Simulation summary

1. Nb2CoGaS2 [Pm]: DFT (PBE) average distance from the Ga site to its 7 nearest neighbors 2.611 Å